{"formula": "Lu2Ni12As7", "sg": "#174", "case": "r²SCAN geometry", "xc": "LAK", "specific Sharvin conductance, (0001) plane [×10¹⁵ S/m²]": 0.414, "specific Sharvin conductance, (10-10) plane [×10¹⁵ S/m²]": 0.175, "specific Sharvin conductance, (11-20) plane [×10¹⁵ S/m²]": 0.177, "specific Sharvin conductance, (10-11) plane [×10¹⁵ S/m²]": 0.387}
{"formula": "CH3 adsorbed on Al/Sc-terminated Al3Sc(111)", "xc": "RPBE//rev-vdW-DF2", "remark": "the same calculation in rev-vdW-DF2 missed its lab check on binding energies", "adsorption Gibbs free energy ΔG_ads(T, p) at T = 200 °C and p = 10 Pa, harmonic approximation [eV]": -0.42, "adsorption Gibbs free energy ΔG_ads(T, p) at T = 300 °C and p = 10 Pa, harmonic approximation [eV]": -0.18, "adsorption Gibbs free energy ΔG_ads(T, p) at T = 400 °C and p = 10 Pa, harmonic approximation [eV]": 0.05}
{"formula": "Si(111), with one Br on each top Si atom", "case": "etch step (*Si)3SiBr + H2O(g) → (*Si)2SiBr(OH) + *SiH (H2O breaking the Si-Si back bond), 1.15 nm² cell", "xc": "HSE06-D3(BJ)//r2SCAN+rVV10 with a CCSD(T) cluster correction", "remark": "not checked against measurements", "adsorption energy E_ads before reaction (negative = exothermic) [eV]": -0.06, "product energy relative to the separated reactants [eV]": 0.83}
{"formula": "gas-phase reaction BF3(C2H4) → BF3 + C2H4", "xc": "ωB97M-V//PBE0-D3(BJ)", "remark": "this method missed its lab check; a ligand is only loosely held", "BDE_298 [kJ mol⁻¹]": 11.1, "ΔG_r at 298 K and 1 bar [kJ mol⁻¹]": -19, "ΔG_r at 500 K and 1 bar [kJ mol⁻¹]": -41, "ΔG_r at 700 K and 1 bar [kJ mol⁻¹]": -64}
{"formula": "chlorine incorporated in place of oxygen in an amorphous Ga-Zn-O network (Ga-to-Zn ratio of 5 to 1)", "case": "on a threefold-coordinated O site with Ga neighbors at 1.83, 1.84 and 1.92 Å in the pristine host", "xc": "DD-PBE0", "remark": "a learned potential made the glass; not checked against measurements; one site in one model; the ion has left its site, so it's more like an interstitial near a neutral vacancy", "(+/-) CTL below the CBM [eV]": 0.29}
{"formula": "monolayer MoSe2 sandwiched between two WSe2 monolayers in the AbA BaB AbA configuration", "case": "stacking order: bottom → top, anions: uppercase, in-plane lattices: strained to match", "xc": "rev-vdW-DF2 with spin-orbit coupling", "remark": "not checked against measurements", "CBM weight on layer 2 from the bottom [%]": 57, "CBM weight on layer 3 from the bottom [%]": 21}
{"formula": "fully oxygen-covered TiN(111), with the O adatoms extending the N sublattice and a third of them carrying H", "case": "O atom (bonded to O, and to Ti of the surface; one of 2 alike) of intact adsorbed O2, adsorbed at an areal density of 1.08/nm²", "xc": "r2SCAN ΔSCF on r2SCAN+rVV10 geometries", "remark": "not checked against measurements; an idealized termination; at best metastable, as a reacted form is lower; a bond of the surface opens", "E_B(O 1s) + Φ(adsorbate-free surface) − E_B(O 1s of O bonded to 2 H in gas-phase H2O) [eV]": -4.98, "initial-state O 1s binding energy shift (vs. O bound to 2 H in gaseous H2O, work function of the adsorbate-free surface added) [eV]": 0.21, "screening contribution to the O 1s binding energy shift with respect to O bound to 2 H in gaseous H2O, with the work function of the adsorbate-free surface added [eV]": -5.19}
{"formula": "Ga2O3 (amorphous)", "case": "O atom (bonded to 3 Ga; 2.75 Å from the defect) at an O vacancy (charge +2; the missing O was bonded to 3 Ga; nearest metals Ga at 2.2 Å, Ga at 2.4 Å, Ga at 2.7 Å, Ga at 3.4 Å and Ga at 3.5 Å)", "xc": "LAK on r2SCAN geometries", "remark": "such values missed their lab check; a learned potential made the glass", "¹⁷O quadrupolar coupling constant C_Q [MHz]": 4.75}
{"formula": "isolated neutral Tc–Ba atom pair", "case": "head-on impact, CM-frame energies, lowest electronic state obtained", "xc": "scalar-relativistic LDA", "remark": "not checked against measurements", "distance of closest approach at 1000 eV [Å]": 0.713, "distance of closest approach at 3000 eV [Å]": 0.515}
{"formula": "clean C54-TiSi2(001) surface", "case": "MoF6 adsorbed, 1.57 nm² of surface per supercell", "xc": "r2SCAN+rVV10", "remark": "a lower, reacted state exists; includes a rearrangement of the surface; the adsorbed molecule has a nearly broken bond; the slab has a lower form", "change in the cell's dipole moment on adsorption (positive if its positive end points outward) [e Å]": -0.99, "work function change upon adsorption [eV]": 1.12, "adsorption-energy ZPE correction [eV]": 0.02, "adsorption entropy ΔS_ads at 250 °C and 1 bar, harmonic approximation [J/(mol K)]": -190}
{"formula": "gas-phase dissociative electron attachment e⁻ + GaMe3(CO) → GaMe2(CO) + CH3⁻", "xc": "B2GP-PLYP-D3(BJ)//ωB97X-D3(BJ)", "remark": "not checked against measurements", "thermodynamic energy threshold E_thr at 0 K [eV]": 3.00}
{"formula": "wurtzite aluminum nitride", "case": "native N interstitial, charge +3, atom: Al with 5 N at 1.84 to 2.32 Å and 3 Al at 2.59 to 2.60 Å, 2.3 Å from the defect", "xc": "r2SCAN ΔSCF", "remark": "such values missed their lab check, which had only other elements", "Al 2p core-electron binding energy shift (ΔCEBE) relative to the pristine lattice [eV]": 1.76, "initial-state term of ΔE_B(Al 2p) (defective minus perfect crystal) [eV]": 1.84, "final-state contribution to the Al 2p core-level shift relative to the perfect crystal [eV]": -0.08}
{"formula": "polar orthorhombic ZrO2 (space group 29) with cation-site Mg at 3.12% and compensating O vacancies on 1.56% of the O sublattice", "case": "(111) layer strained biaxially by +3%, random alloy modelled by a single Zr31MgO63 SQS, no domain walls, long axis as 1 and polarization direction as 3, fluorite taken as the nonpolar reference", "xc": "r2SCAN+rVV10", "remark": "not checked against measurements; the polar phase is strongly distorted", "C11 [GPa]": 217, "C22 [GPa]": 353, "C33 [GPa]": 367, "C23 [GPa]": 107, "C13 [GPa]": 54, "C12 [GPa]": 75}
{"formula": "RuO3* dissociation to RuO2* + O* on N/Ru(0001) with 5.9 N atoms/nm²", "case": "slab area 1.02 × 10⁻¹⁴ cm² per cell", "xc": "harmonic transition-state theory on RPBE//rev-vdW-DF2", "remark": "any barrier to entering the layer is left out", "log₁₀ of the reaction probability per gas-surface collision at 300 °C, without blocking by the layer": 0.0}
{"formula": "SiC (silicon carbide)", "sg": "#186", "case": "single-layer Shockley stacking fault, (3,1) in Zhdanov's notation, in the (0001) plane, 4H stacking, Zhdanov sequence taken in the direction of the Si face, stretched by 3% along the plane normal, with the work term for that stress held constant", "xc": "HSE06 on r2SCAN geometries", "remark": "not checked against measurements", "fault energy per unit area [mJ/m²]": 12.5}
{"formula": "AlCl3 adsorption complex on clean Co(0001)", "case": "coverage 1.19 × 10¹⁴ cm⁻², molecular state", "xc": "r2SCAN+rVV10", "remark": "this method missed its lab check; at best metastable, as a reacted form is lower in r2SCAN+rVV10", "adsorption energy relative to ½ Al2Cl6 [eV]": -1.18}